First-principles data

- tetragonal Ag2BaP2 (I4/mmm, #139), at the lattice parameters of BaCu2P2: r²SCAN (remark: without LO-TO splitting) highest Γ-point phonon frequency 238 cm⁻¹